Simulation summary

* amorphous Ga-Zn oxide (Ga:Zn = 5:1), metal atom (of those within 4 Å) whose 1s level changes most at interstitial H (charge +1): r²SCAN ΔSCF (remark: not checked against measurements; a learned potential made the glass; some sites include a lasting rearrangement of the glass) Ga 2p XPS BE shift variability between sites where the probed atom is Ga (1 SD, n = 22) 0.27 eV, Zn 2p XPS BE shift variability between sites where the probed atom is Zn (1 SD, n = 11) 0.52 eV